{"compound": "Au2Hf5Nb", "space_group": "P-4m2", "method": "PET-OMAD-S (machine-learned potential)", "G_H [GPa]": 66.11, "Hill-averaged Young's modulus [GPa]": 170.7, "frequency of the highest optical mode at Γ in the computed cell [cm^-1]": 224.0, "formation energy referenced to the Pm-3n phases of Nb3Au and Hf3Au [meV/atom]": -6.652, "ν_VRH": 0.291, "polycrystalline longitudinal sound velocity [km s⁻¹]": 3.893}
{"compound": "chalcopyrite AgTlSe2", "space_group": "I-42d", "method": "PET-MAD-S 1.6 (machine-learned potential)", "G_H [GPa]": 11.16, "Hill-averaged Young's modulus [GPa]": 31.03, "elastic stiffness constant C11 [GPa]": 53.33, "elastic stiffness constant C12 [GPa]": 43.10, "elastic stiffness constant C13 [GPa]": 43.32, "elastic stiffness constant C33 [GPa]": 55.51}
{"compound": "Ti2GaAl3", "space_group": "R-3m", "method": "PET-MAD-S 1.6 (machine-learned potential)", "G_H [GPa]": 91.02, "Hill-averaged Young's modulus [GPa]": 212.9, "elastic stiffness constant C11 [GPa]": 231.9, "elastic stiffness constant C12 [GPa]": 44.76, "elastic stiffness constant C13 [GPa]": 46.12, "elastic stiffness constant C33 [GPa]": 228.4}
{"compound": "Ta4GeC2P", "space_group": "P-6m2", "method": "PET-OMAD-S (machine-learned potential)", "G_H [GPa]": 117.7, "Hill-averaged Young's modulus [GPa]": 298.8, "elastic stiffness constant C11 [GPa]": 327.3, "elastic stiffness constant C12 [GPa]": 128.2, "elastic stiffness constant C13 [GPa]": 176.5, "elastic stiffness constant C33 [GPa]": 337.3}
{"compound": "AgK4O2RbTe", "space_group": "P4/mmm", "method": "DFT-PBEsol", "G_H [GPa]": 11.08, "Hill-averaged Young's modulus [GPa]": 28.77, "elastic stiffness constant C11 [GPa]": 42.43, "elastic stiffness constant C12 [GPa]": 10.22, "elastic stiffness constant C13 [GPa]": 14.17, "elastic stiffness constant C33 [GPa]": 53.92}
{"compound": "CScZr3", "space_group": "Pm-3m", "method": "PET-OMAD-S (machine-learned potential)", "G_H [GPa]": 57.56, "Hill-averaged Young's modulus [GPa]": 147.6, "elastic stiffness constant C11 [GPa]": 210.0, "elastic stiffness constant C12 [GPa]": 64.54, "elastic stiffness constant C44 [GPa]": 49.20, "ν_VRH": 0.282}
{"compound": "Al3N8Sc4Y", "space_group": "R3m", "method": "DFT-PBEsol", "G_H [GPa]": 146.4, "Hill-averaged Young's modulus [GPa]": 358.6, "elastic stiffness constant C11 [GPa]": 419.8, "elastic stiffness constant C12 [GPa]": 128.2, "elastic stiffness constant C13 [GPa]": 95.61}
{"compound": "Al2CuW", "space_group": "P4/mmm", "method": "EAM (force field)", "remark": "doubtful: it relaxed to a cell whose proportions differ from the given one's by over 8%", "G_H [GPa]": 28.18, "Hill-averaged Young's modulus [GPa]": 77.69, "elastic stiffness constant C11 [GPa]": 200.8, "elastic stiffness constant C12 [GPa]": 52.65, "elastic stiffness constant C13 [GPa]": 79.05, "elastic stiffness constant C33 [GPa]": 141.3}